Simulation summary

[DFT-PBEsol] tetragonal ordered PbHf0.25Zr0.25Ti0.5O3 (#107): ρ = 8.588 g/cm^3, ⟨dNN⟩ = 2.040 Å, unit-cell parameter a = 7.965 Å, c lattice constant = 8.449 Å, average distance between Zr and its 6 nearest neighbours = 2.096 Å, average distance between Hf and its 6 nearest neighbours = 2.078 Å
[r2SCAN+D3(BJ)] monoclinic ordered ThSe1.5S1.5 (#6): ρ = 6.013 g/cm^3, ⟨dNN⟩ = 2.555 Å, unit-cell parameter a = 5.597 Å, lattice parameter b = 4.194 Å, c lattice constant = 9.440 Å, conventional unit-cell parameter β = 96.54 degrees
[DFT-PBE] triclinic ordered Ga0.25Sc0.625In0.125N (#1): ρ = 4.543 g/cm^3, ⟨dNN⟩ = 2.049 Å, unit-cell parameter a = 5.996 Å, lattice parameter b = 6.021 Å, c lattice constant = 7.134 Å, average distance between In and its 4 nearest neighbours = 2.173 Å
[DFT-PBE] orthorhombic MnZrSrBaO6 (#47) (remark: not the ground state): ρ = 5.883 g/cm^3, ⟨dNN⟩ = 2.138 Å, unit-cell parameter a = 4.112 Å, lattice parameter b = 5.658 Å, c lattice constant = 5.666 Å, average distance between Sr and its 12 nearest neighbours = 2.845 Å
[DFT-PBE] monoclinic Be2CaAsP (#12): ρ = 3.228 g/cm^3, ⟨dNN⟩ = 2.390 Å, unit-cell parameter a = 14.94 Å, lattice parameter b = 3.809 Å, c lattice constant = 6.603 Å, conventional unit-cell parameter β = 116.1 degrees
[DFT-r2SCAN] triclinic RuTiTaHfO8 (#2): ρ = 7.713 g/cm^3, ⟨dNN⟩ = 1.982 Å, unit-cell parameter a = 4.707 Å, lattice parameter b = 5.598 Å, c lattice constant = 5.646 Å, average distance between Ti and its 6 nearest neighbours = 1.976 Å
[DFT-PBE] monoclinic Ge2BiSbTe4Se (#8): ρ = 6.092 g/cm^3, ⟨dNN⟩ = 2.810 Å, unit-cell parameter a = 13.85 Å, lattice parameter b = 6.043 Å, c lattice constant = 9.780 Å, conventional unit-cell parameter β = 134.8 degrees
[DFT-PBE] triclinic Na2Cs2SiO4 (#2): ρ = 3.910 g/cm^3, ⟨dNN⟩ = 2.088 Å, unit-cell parameter a = 6.134 Å, lattice parameter b = 6.372 Å, c lattice constant = 9.193 Å, average distance between Na and its 4 nearest neighbours = 2.326 Å
[DFT-r2SCAN] cubic ordered Si0.5Sn0.375Ge0.125 (#215): ρ = 4.378 g/cm^3, ⟨dNN⟩ = 2.505 Å, unit-cell parameter a = 5.899 Å, average distance between Sn and its 4 nearest neighbours = 2.589 Å, average distance between Ge and its 4 nearest neighbours = 2.455 Å
[DFT-PBEsol] trigonal Co6TiSi3Ge3 (#156): ρ = 7.538 g/cm^3, ⟨dNN⟩ = 2.373 Å, unit-cell parameter a = 4.881 Å, c lattice constant = 7.512 Å, average distance between Ge and its 6 nearest neighbours = 2.408 Å, average distance between Si and its 6 nearest neighbours = 2.400 Å
[DFT-PBE] monoclinic Bi2Pb2Sr2AsCl3 (#8): ρ = 6.034 g/cm^3, ⟨dNN⟩ = 2.986 Å, unit-cell parameter a = 17.22 Å, lattice parameter b = 4.626 Å, c lattice constant = 8.705 Å, conventional unit-cell parameter β = 109.3 degrees
[DFT (LDA)] rhombohedral InAuAg3Y (#160): ρ = 10.66 g/cm^3, ⟨dNN⟩ = 2.849 Å, unit-cell parameter a = 5.388 Å, c lattice constant = 13.46 Å, average distance between Ag and its 6 nearest neighbours = 2.706 Å, average distance between Au and its 6 nearest neighbours = 2.729 Å